{"compound": "Fm-3m Ag(111) on P-6m2 GaSe(0001)", "method": "r2SCAN+rVV10 with HSE06 band edges", "remark": "this method failed a lab check: a barrier's change between two metals on one substrate", "n-SBH [eV]": 0.368, "p-SBH [eV]": 1.41}
{"compound": "tetragonal AlInP2(001) [zincblende (100)] contacted by face-centered cubic aluminum(100), coincidence cell 4", "method": "r2SCAN+rVV10 with HSE06 band edges", "remark": "this method failed a lab check: a barrier's change between two metals on one substrate", "n-SBH [eV]": 1.08, "p-SBH [eV]": 1.10}
{"compound": "spinel zinc chromite (100) contacted by tetragonal TiAlN2(001) [rock salt (100)]", "method": "r2SCAN+rVV10 with HSE06 band edges", "remark": "this method failed a lab check: a barrier's change between two metals on one substrate", "n-SBH [eV]": 2.45, "p-SBH [eV]": 1.80}
{"compound": "hexagonal barium nickelate (11-20) contacted by tetragonal VNi3(001)", "method": "r2SCAN+rVV10 with HSE06 band edges", "remark": "this method failed a lab check: a barrier's change between two metals on one substrate", "n-SBH [eV]": 0.382, "p-SBH [eV]": 2.82}